Task: estimate the TASK on r2SCAN geometries result for In$_2$O$_3$ (space group Ia-3) with 4.17% of the O atoms replaced by F (1.9×10²¹ cm⁻³) (periodic array of neutral dopants, at the undoped r2SCAN lattice, no spin-orbit coupling) (remark: the same calculation in HSE06 missed its lab check).
Answer: theoretical change in the band gap on doping (between the host-like band edges) -0.133 eV